Calculated properties

According to r2SCAN on r2SCAN+rVV10 geometries, a Fe atom (in C5H5FeO3; bonded to 3 C, and to 2 O of the surface) of the adsorbed product of the step O-Fe(C5H5)* + O3 → O-Fe(C5H5O3)* (earlier: FeCp2 binds at O-H and loses Cp as CpH) on hydroxylated α-cristobalite SiO$_2$(101) (single silanols, 4.9 OH/nm²) (surface concentration Γ = 0.61 nm⁻²) (remark: the product may have lower forms; less sure, as electrons probably drifted into a level that the hole pulls down) has a Bader charge of Fe (with the core hole, counting its charge) of 1.15 e, a local spin moment of Fe (with the core hole) of 1.88 μB and an adsorbate's gain of Bader electrons with the core hole (which overstates the charge transfer) of 0.26.